We ran r²SCAN with HSE06 band edges on H at an interstitial site (H$_\text{i}$) in Ag$_2$Al$_2$Se$_3$S (C2) (optimal growth conditions for forming the defect) and found that its charge-state +1 formation energy (E$_F$ at the VB maximum) is 0.42 eV, its charge-state 0 formation energy (E$_F$ at the VB maximum) is 2.25 eV and its charge-state -1 formation energy (E$_F$ at the VB maximum) is 3.46 eV.

We ran DFT (r2SCAN) on the (010) TbPdGa$_2$ surface (Cmcm) (Tb termination above 2 Ga) and found that its WF is 3.43 eV.

We ran DFT (r2SCAN) on the (101) surface of Pr6N3S4Br (Pnma) (ending in Pr over Pr2NS2Br) and found that its surface energy σ is 0.97 J/m^2.

When antisite Tl on the K sublattice (Tl$_\text{K}$) in KTlO$_2$ (R$\bar{3}$m) is calculated with r²SCAN with HSE06 band edges (remark: further charges may be stable), the charge-state transition level (+2/0) referenced to the VBM is 1.58 eV and the charge-state transition level (+2/0) under the CBM is 0.50 eV.

We ran DFT (r2SCAN) on the (100) TiCoPtZn surface (F$\bar{4}$3m) (half a plane of CoPt termination above TiZn) and found that its WF is 4.28 eV.

We ran r²SCAN with HSE06 band edges on Mn substituting for Sc (Mn$_\text{Sc}$) in YSc$_3$O$_6$ (Ia$\bar{3}$) (remark: further charges may be stable) and found that its unpaired electron number in the q = +2 state is 2, its unpaired electron number in the q = +1 state is 3, its unpaired electron number in the q = 0 state is 4 and its unpaired electron number in the q = -1 state is 5.

When the (01$\bar{1}$2) CrF$_3$ surface (R$\bar{3}$c) (half a plane of F termination above F and Cr, from the bulk band edges) is calculated with r²SCAN+U, the electron affinity (EA) is 5.81 eV.

We ran DFT (r2SCAN) on the (001) Ti$_2$ON surface (P4/mmm) (TiN termination above TiO) and found that its WF is 2.71 eV.

When O substituting for S (O$_\text{S}$) in pyrite-type RuS$_2$ is calculated with r²SCAN with HSE06 band edges, the charge-state transition level (+2/0) referenced to the VBM is 0.20 eV and the charge-state transition level (+2/0) under the CBM is 1.53 eV.

We ran DFT (r2SCAN) on the (110) surface of Cu (Fm-3m) (ending in Cu over Cu) and found that its scalar surface stress ½ Tr f (positive if tensile) is 1.8 N/m.

We ran DFT (r2SCAN) on the (105) ScRuSn surface (I4/mmm) (Sc termination above Sn, Ru and Sc) and found that its WF is 3.40 eV.

We ran r²SCAN with HSE06 band edges on a substitutional Zr impurity at the Sm site (Zr_Sm) in trigonal Li3SmSb2 (No. 164) (Δμ at the growth limit of lowest defect ΔH_f) (remark: further charges may be stable) and found that its charge-state +1 formation energy (E$_F$ at the VB maximum) is 0.59 eV.

When the (100) CaBiCuSe$_3$ surface (P2$_1$/m) (Cu termination above Se, from the bulk band edges) is calculated with r²SCAN+rVV10, the ionization potential is 4.55 eV.

When Y on Ca's site next to a vacancy of F in CaF2 (Fm-3m) is calculated with DFT (r2SCAN), the lowest energy found relative to the nearest-neighbour configuration for defects 4.51 Å apart in charge state +2 is -0.20 eV.

When Al substituting for Ti (Al$_\text{Ti}$) in TiSiO$_4$ (F$\bar{4}$3m) is calculated with r²SCAN with HSE06 band edges (remark: further charges may be stable), the acceptor ionization energy (0/-1) is 2.13 eV and the charge-state transition level (0/-1) under the CBM is 3.73 eV.

When a neutral V vacancy in Na3VO3S (R3c) (V-rich) is calculated with DFT (r2SCAN) (remark: ends as S on V's site beside a vacancy of S), the defect formation enthalpy ΔH$_f$ is 6.41 eV.

When Mg substituting for Ga (Mg$_\text{Ga}$) in La$_3$ZnGaSe$_7$ (P6$_3$) is calculated with r²SCAN+rVV10 with HSE06 band edges (remark: further charges may be stable), the acceptor ionization energy (0/-1) is 0.20 eV and the charge-state transition level (0/-1) under the CBM is 2.26 eV.

When the (10$\bar{1}$0) La$_2$RhSi$_3$ surface (P6/mmm) (half a plane of La termination above 2 Si) is calculated with DFT (r2SCAN), the scalar surface stress ½ Tr f (positive if tensile) is 0.0 N/m.

We ran r²SCAN with HSE06 band edges on SrCuSF (P4/nmm) and found that its p-type pinning energy E$_{pin}$(p) − E$_{VBM}$ is -0.71 eV and its n-type doping limit below the CBM is 1.87 eV.

When Br substituting for Te (Br$_\text{Te}$) in BiSiTe$_3$ (R$\bar{3}$) (optimal growth conditions for forming the defect) is calculated with r²SCAN+rVV10 with HSE06 band edges, the charge-state +1 formation energy (E$_F$ at the VB maximum) is 0.13 eV and the charge-state -1 formation energy (E$_F$ at the VB maximum) is 2.18 eV.

We ran hybrid DFT (HSE06) on the (120) surface of BeBr2 (Ibam) (ending in Br over Be2Br2, from the bulk band edges) and found that its electron affinity (EA) is 1.26 eV.

When the (001) CdSnSb$_2$ surface (I$\bar{4}$2d) (2 Sb termination above CdSn) is calculated with r²SCAN+rVV10, the WF is 4.84 eV.

We ran DFT (r2SCAN) on a single copper impurity atom in Heusler Co$_2$MnGa (remark: it replaces Co; with a chemical potential of -0.13 eV for the replaced atom) and found that its enthalpy of dissolution of the solute from its elemental form is -0.27 eV.

We ran r²SCAN+rVV10 on the (011) Ba$_3$Ag$_4$Bi$_4$ surface (Immm) (Ba termination above Ag and Bi) and found that its scalar surface stress ½ Tr f (positive if tensile) is 0.8 N/m.